1. IrO2 (P4_2/mnm, No. 136), dissolved W, Δμ_i ≤ 0 and vacancy E_f ≥ 0 as the only bounds on the rich limits, no limits from other compounds: PBEsol on r²SCAN geometries (remark: the same calculation in r2SCAN missed its lab check; this route is in doubt) Ir-rich equilibrium activation enthalpy of diffusion via V_Ir, with its most stable site as the zero of energy 6.51 eV, equilibrium activation energy Q for diffusion via Ir vacancies in the O-rich limit, measured from its lowest-energy site 3.86 eV